WOCl3 (tungsten(V) oxytrichloride) (P-1)
functional: r2SCAN+rVV10
modulus of rigidity (G): 12 GPa
Young's modulus: 30 GPa

Ni4Si2Sr (I4/mcm)
functional: r2SCAN
formation energy: -0.42 eV per atom